Calculated properties

1. FePdP (space group P4/nmm, No. 129), (1 0 0) facet, 7.2 Å film: r2SCAN+rVV10 E_surf 1.58 J/m^2
2. NiAlNO (space group P4/nmm, No. 129), (1 0 0) facet, 3.5 Å film: HSE06 electron affinity 4.18 eV
3. Ru6CoAg (space group P4/mmm), Zn substituting for Ag, 1 in 4: r2SCAN+SOC substitution energy -1.38 eV
4. La₈Sn₅Te (space group I-4, No. 82), neutral Sn-on-La antisite (Sn_La) (site 1 of 2), 28-atom cell, from the pure elements: PET-OMAD-S (machine-learned potential) defect formation energy 0.78 eV
5. PtTeCl₂ (space group P-1, No. 2): SCAN+rVV10 ΔHf -0.66 eV/atom
6. Sn₄AsSeS₂ (space group P2/m, No. 10), S-site I (I_S) (site 1 of 2), 1 in 8: r2SCAN+SOC substitution energy 0.61 eV
7. Co₃Pt₅ (space group P4/mmm, No. 123): r2SCAN DOS within ~0.4 eV of EF 0.776 states/eV per atom, spin polarisation near the Fermi level -53.62 %, largest single-site spin moment (m_max) 2.240 μ_B
8. Hf6PdIn2 (space group P-62m), neutral H interstitial, 27-atom cell: r2SCAN+SOC DOS within ~0.4 eV of EF 0.796 states/eV per atom
9. NaScP₂S₆ (space group Fdd2, No. 43), Sc-site Zr (Zr_Sc), 1 in 4: LDA net spin magnetization integrated over the cell 1 μ_B, largest single-site spin moment (m_max) 0.547 μ_B
10. NaGaO₂ (space group Pna2₁, No. 33), (0 1 0) facet, 10.8 Å film: BEEF-vdW computed band-gap energy 2.47 eV
11. Cu4Ga3AlO8 (space group P2/m), Ag substituting for Cu (site 1 of 2), 1 in 8: HSE06 computed maximum bandgap in the neighbourhood of the Fermi energy 2.548 eV, computed energy gap between occupied and unoccupied states 2.548 eV
12. In₃Al₂AsSb₄ (space group I-4m2, No. 119), (1 0 0) facet, 4.5 Å film: HSE06 VBM depth below vacuum 5.11 eV